Computed values

## amorphous SiO2 with 4.1 OH per nm², reaction O-H* + InCp → O-In* + CpH (InCp = (cyclopentadienyl)indium) at a full inhibitor layer of (dimethylamino)trimethylsilane (bound by SiMe3(NMe2) + H* → SiC3H9* + C2H7N; 2.8 per nm²), 1.45 nm² cell, gas at 10 Pa
transition-state theory on r²SCAN+rVV10 results
remark: not checked against measurements; one patch of a glass that a learned potential made; the slab has a lower form; with estimated vibrations
Arrhenius E_a of the reaction from the adsorbed state at 250 °C: 1.40 eV
log10(A / s⁻¹) for the reaction from the adsorbed state at 250 °C: 13.1
log10 k_fwd (k_fwd in s⁻¹, adsorbed reactant) at 250 °C: -0.4
log10 k_r (reverse reaction, k_r in s⁻¹) at 250 °C: 2.1
base-10 logarithm of the reactive sticking coefficient, 250 °C: -13.4

## bare Cu(111) slab, reaction CHO2* + H2 → HCOOH + H* at a full inhibitor layer of HCOOH (bound by HCOOH → CHO2* + ½ H2; 6.7 per nm²), 1.48 nm² cell, gas at 10 Pa
transition-state theory on rev-vdW-DF2//r²SCAN+rVV10 results
remark: r2SCAN+rVV10 missed its lab check on layers' densities and losses
Arrhenius E_a of the reaction from the adsorbed state at 250 °C: 0.51 eV
log10 k_fwd (k_fwd in s⁻¹, adsorbed reactant) at 250 °C: 6.7
log10 k_r (reverse reaction, k_r in s⁻¹) at 250 °C: 4.7
k_B T² d ln k_des/dT for the gaseous product at 250 °C: 0.81 eV
log10 of the desorption rate constant of the gaseous product in s⁻¹ at 250 °C: 9.3
base-10 logarithm of the reactive sticking coefficient, 250 °C: -6.6

## clean TiN (100) facet, reaction [C4H9S]* + WF6 → F* + [C4H9S]WF5 at a full inhibitor layer of butanethiol (bound by BuSH → C4H9S* + ½ H2; 5.6 per nm²), 1.78 nm² cell, gas at 10 Pa
transition-state theory on optB88-vdW//r²SCAN+rVV10 results
remark: not checked against measurements; from a constrained structure, not a true saddle; its electronic state is in doubt; the constraint may raise the top; the reference layer relaxed to a lower form; the top may be a constrained point on the way into the layer; with estimated vibrations
Arrhenius E_a of the reaction from the adsorbed state at 400 °C: 1.77 eV
log10 k_fwd (k_fwd in s⁻¹, adsorbed reactant) at 400 °C: -2.4

## bare Ru(0001), reaction Hf(NO3)4 → HfN4O12* (with its ring open) at a full inhibitor layer of butanethiol (bound by BuSH → C4H9S* + ½ H2; 5.7 per nm²), less one molecule per cell,, 1.57 nm² cell, gas at 10 Pa
transition-state theory on rev-vdW-DF2//r²SCAN+rVV10 results
remark: not checked against measurements; from a constrained structure, not a true saddle; the adsorbed precursor is ionized, so this holds only at about one per cell; the inhibitors move aside, over an unknown barrier; the top may be a constrained point on the way into the layer; with estimated vibrations
Arrhenius E_a of the reaction from the adsorbed state at 250 °C: 0.31 eV
log10 k_fwd (k_fwd in s⁻¹, adsorbed reactant) at 250 °C: 9.3